Simulation summary

formula	symmetry	theory	theoretical E$_{gap}$ [eV]
C$_7$H$_{14}$BrNO	P$\bar{1}$	HSE06 hybrid DFT	5.20
C$_{10}$H$_{13}$ClN$_2$O$_4$	P2$_1$	HSE06 hybrid DFT	3.60